R3m InGaZnO₄ with 11.1% of the Zn atoms replaced by Re (1.4×10²¹ cm⁻³), crystal with Ga and Zn on separate layers, periodic array of neutral dopants, at the pristine r2SCAN lattice, dopant site point group 1, spin-orbit coupling not included
functional: TASK on r2SCAN geometries
remark: not checked against measurements; another form is close in energy, and other methods may prefer it
percentage contribution of rhenium to the conduction band minimum (CBM): 7.0 %
CBM spin splitting (minority − majority): -0.101 eV